DFT results

1. Si$_{2}$SnGe in Cc, monoclinic: HSE06 frequency of the highest optical mode at Γ in the computed cell 492.1 cm^-1, mixing energy relative to SiGe and SiSn in the C2/c structure 9.834 meV/atom
2. RbKPo in I-4m2, tetragonal: r2SCAN+D3(BJ)-ATM frequency of the highest optical mode at Γ in the computed cell 112.0 cm^-1, mixing energy relative to K$_{2}$Po and Rb$_{2}$Po in the Fm-3m structure 7.730 meV/atom
3. Zr$_{2}$CuAs$_{3}$ in P-4m2, tetragonal: PET-OMat-S (machine-learned potential) frequency of the highest optical mode at Γ in the computed cell 229.8 cm^-1
4. Pb2Sn2SeSTe2 in P2/m: GAM frequency of the highest optical mode at Γ in the computed cell 145.8 cm^-1
5. ZnSnSb$_{2}$ (zinc tin antimonide) in I-42d, tetragonal: PET-OMAD-S (machine-learned potential) frequency of the highest optical mode at Γ in the computed cell 203.2 cm^-1
6. CaBiBS4 in C2/m: r²SCAN frequency of the highest optical mode at Γ in the computed cell 881.2 cm^-1
7. ZnGeO$_{3}$ (zinc metagermanate) in C2/c, monoclinic: PBEsol frequency of the highest optical mode at Γ in the computed cell 798.5 cm^-1
8. BiSbIn$_{2}$O$_{6}$ in Pmn2$_{1}$, orthorhombic: r²SCAN frequency of the highest optical mode at Γ in the computed cell 570.6 cm^-1, mixing energy relative to BiInO$_{3}$ and SbInO$_{3}$ in the Pnma structure 7.864 meV/atom
9. Sr$_{2}$Bi$_{2}$S$_{5}$ in C2/m, monoclinic: r²SCAN frequency of the highest optical mode at Γ in the computed cell 277.4 cm^-1
10. Cu2ZnGeSe2S2 in C2: SevenNet-l3i5 (machine-learned potential) frequency of the highest optical mode at Γ in the computed cell 312.5 cm^-1, mixing energy relative to Cu$_{2}$ZnGeSe$_{4}$ and Cu$_{2}$ZnGeS$_{4}$ in the I-42m structure 3.677 meV/atom
11. MoWS$_{2}$Se$_{2}$ in Cm, monoclinic: r2SCAN+D3(BJ) frequency of the highest optical mode at Γ in the computed cell 432.9 cm^-1, mixing energy relative to MoSSe and WSSe in the Cm structure -2.444 meV/atom
12. Hf$_{2}$TiSiO$_{8}$ in I-4m2, tetragonal: r²SCAN frequency of the highest optical mode at Γ in the computed cell 974.7 cm^-1, mixing energy relative to HfSiO$_{4}$ and HfTiO$_{4}$ in the I41/amd structure 11.80 meV/atom